Calculated properties

## Sn5PbS4Se2 in Amm2, orthorhombic
r²SCAN+rVV10 results
remark: doubtful: the cell and its end members may not have kept one structure
excess enthalpy over a mechanical mixture of I4/mmm Pb3S2Se and I4/mmm Sn3S2Se: -1.016 meV/atom